DFT results

1. bare amorphous InGaZnO4, surface Zn atom (bonded to 3 O, and to C of the adsorbate; 1.7 Å below the adsorbate-free surface's top heavy atom) beside intact adsorbed Pt(MeCp)Me3, coverage 0.86 per nm²: PBEsol ΔSCF on r²SCAN+rVV10 geometries (remark: its lab check passed, but had no case like this; one small patch, and a learned potential made the glass; its calibration, in a metal, may not carry over) Zn 2p3/2 core-electron binding energy (CEBE) from the adsorbate-free substrate's vacuum level on a scale anchored to one measured line 1027.23 eV
2. hydroxylated w-ZnO(0001) with a bridging OH coverage of 5.6 nm⁻²: HSE06 ΔSCF on r²SCAN+rVV10 geometries (remark: the slab has an unscreened polarization field; its calibration, in a metal, may not carry over) Zn 2p3/2 binding energy (interior line, about 5 Å deep, referenced to the vacuum level, calibrated to one measured line) 1024.06 eV